elementary step RuCl₄* → RuCl₃* + Cl* on C₂H₅-covered Ru(0001) with 4.9 preadsorbed C₂H₅ per nm², cell cross-section 1.02 nm^2 by optB88-vdW//rev-vdW-DF2 (remark: the same calculation in rev-vdW-DF2 missed its lab check on clean surfaces' barriers; the layer rearranges into a higher form than its reference, and a lower one may exist; the layer has a lower arrangement that the search missed; the barrier may be too high, as the path starts above the reactants' lowest state; the search may have missed a lower arrangement of the layer) -> forward barrier Ea,fwd, referenced to the adsorbed reactant 0.93 eV
[Mo(H₂O)₆]3+ + C₅H₇O₂- = [Mo(C₅H₇O₂)(H₂O)₄]2+ + 2 H₂O (aqueous), ligand, in any protonation state: acetylacetonate by r²SCAN-D4/SMD//B3LYP-D4 with no outer waters (remark: the same calculation in ωB97M-V/SMD missed its lab check; the method's mean absolute error on like measurements is 10.1 log units) -> base-10 logarithm of the binding constant K at 25 °C 26.1
Sb substitutional at the S site of freestanding single-layer GaS by rev-vdW-DF2 (remark: a lower bound, as the guest's own compounds aren't counted; not checked against measurements) -> defect formation energy in the neutral charge state, Ga-rich limit, elemental solid Sb reference 1.37 eV, defect formation energy in the neutral charge state, S-rich limit, elemental solid Sb reference 2.65 eV
vacuum-separated HfO₂ (1̄11) slab containing 6 cation layers and constructed from the monoclinic structure (space group P21/c), adsorbate-free, 2 Nd substituted for Hf and 1 O removed per 44 Å² cell, Nd one cation layer below the outermost by r²SCAN+rVV10 (remark: this method missed its lab check; includes a move of the O vacancy to the surface) -> ΔE_seg from the slab center, negative if favorable -0.470 eV per Nd
hydroxyl-covered hexagonal La₂O₃(0001) bearing 10.0 OH groups per square nanometer, F atom (in F5W; bonded to W; F-W 1.87 Å) of the adsorbed product of the step O-H* + WF6 → O-WF5* + HF, θ = 0.83 nm⁻² by HSE06 ΔSCF on r²SCAN+rVV10 geometries (remark: not checked against measurements; one of several forms of this termination; the surface is metastable, as it has a lower form; the product may have lower forms; a little less sure, as it converged slowly) -> F 1s BE shift (reference: F attached to W in WF₆ vapor) -5.06 eV
tetragonal SrTiO3 (I4/mcm), Cr on Ti's site, net spin 1 μB at charge +1 and 2 μB at charge 0 by HSE06 hybrid DFT (remark: depends on the cell's size; may include a distortion of the host itself; such energies were too low in their lab check) -> vertical emission energy for radiative electron capture at charge state +1 1.20 eV, vertical photoionization energy for hole emission from charge state +1 2.15 eV
bilayer of BiTeI (Te-Bi-I from the bottom) sliding from AbC AbC to AbC BcA stacking, stacking sequence read from the bottom up, capital letters denote anions by r²SCAN+rVV10 (remark: not checked against measurements) -> sliding energy barrier from AbC BcA stacking 15.87 meV per unit cell, ideal interlayer shear strength for sliding from AbC AbC stacking 269 MPa
additional Br atom in a-W₂N, lowest-energy site, averaged over cells by r2SCAN meta-GGA (remark: a most stable site has a host atom moved to another place, and a lower one may have been missed; a learned potential made the glass) -> Br–host nearest-neighbor distance 2.54 Å, CN of Br 6.3